First-principles data

According to HSEsol, tetragonal SnSiGe$_{2}$ in No. 115 (remark: doubtful: the step to a band edge, which was taken from another method's bands, may not hold here) has a computed direct gap E$_{g}$,dir of 0.663 eV.
According to PET-OMat-S (machine-learned potential), Ru4SbP in P4mm has a G$_{H}$ of 58.70 GPa, a Hill Young's modulus E$_{H}$ of 159.7 GPa, a C$_{11}$ of 281.3 GPa, a C$_{12}$ of 121.5 GPa, a C$_{13}$ of 143.5 GPa and a C$_{33}$ of 358.7 GPa.
According to DFT (PBE), GaP in P63mc (on the lattice of GaAs) (remark: doubtful) has a static dielectric constant of 15.9. When unstrained GaP (zincblende, F-43m) is measured, the static permittivity is 11.1 (300 K).
At the DFT-LDA level, cubic cesium silver bismuth chloride (biaxial ε$_{∥}$ = -2.4%, (111) plane) shows an effective mass of electrons of 0.36 m_0.
At the PET-MAD-S 1.6 (machine-learned potential) level, orthorhombic Pt$_{2}$YKP$_{2}$ in No. 25 shows a wavenumber of the lowest-lying optical phonon at the Brillouin zone centre (negative if imaginary) of 63.02 1/cm.
According to DFT (PBEsol), a nanosheet of WReTe$_{4}$ has an average nearest-neighbor distance of 2.698 Å, a vertical distance between the top and bottom atoms of 4.072 Å, an a-axis lattice constant of 3.347 Å, a b of 6.107 Å and an average nearest-neighbor distance at the 6-coordinate Re site of 2.742 Å.
According to rev-vdW-DF2, trigonal Sc$_{2}$Ge$_{2}$Te$_{5}$ in No. 164 (+0.5% axial strain in the [1-100] direction) has a strain energy of 0.134 meV/atom and a uniaxial stress σ (positive in tension) of 0.330 GPa.
According to r2SCAN meta-GGA, LuPdIn in P-62m (+2% biaxial strain in the (0001) plane) has a strain perpendicular to the (0001) plane of -2.537 %.
According to vdW-DF-C09, HfNb4C5 in R-3m (-1.2% biaxial strain in the (0001) plane) (remark: doubtful) has a N(E) within ~0.2 eV of E$_{F}$ of 0.274 states/eV per atom.
At the DFT (PBE) level, monoclinic GaIr$_{4}$Ti$_{2}$Sr$_{2}$ in No. 12 shows a crystallographic density D$_{x}$ of 9.482 g cm⁻³, an average nearest-neighbor distance of 2.634 Å, an a-axis lattice constant of 11.85 Å, a b of 4.120 Å, a c-axis length of 9.892 Å and a lattice angle β of the conventional cell of 126.4 deg.
According to r2SCAN meta-GGA, a nanosheet of GaAgSSe has a N(E) within ~0.2 eV of E$_{F}$ of 0.679 states/eV per atom and an average two-dimensional elastic modulus E$_{2D}$ of 20.02 N/m.
At the PET-MAD-S 1.6 (machine-learned potential) level, TaHfW2N4 in Pmm2 (Pmm2 order with 22% unlike pairs) shows an E$_{rel}$ (reference: Pmm2 ordering, 44% unlike pairs) of 50.59 meV/atom.